Simulation summary

Q: What does PET-OMAD-S (machine-learned potential) give for Si3GeSn2 (Imm2) (-0.8% uniaxial strain along [001])?
A: The atomic volume is 24.7 Å3/atom.

Task: estimate the MACE-MPA-0 (machine-learned potential) result for hexagonal tungsten molybdenum nitride W5Mo2N7 (P-6m2, No. 187) (at 6 GPa).
Answer: atomic volume 9.8 Å3/atom

Q: What does LDA give for orthorhombic Ga3AlPAs3 (Amm2, No. 38) (ε = +1.6% along [010], all other strain components zero)?
A: The conduction-band effective mass is 0.06 mₑ.

In experiments on unstrained LaCuOS (P4/nmm), the optical gap is 3.1 eV (reflectivity).
Q: What does HSEsol give for tetragonal LaCuOS (P4/nmm, No. 129) (ε = +3% along [110], all other strain components zero)?
A: The calculated band gap is 2.81 eV.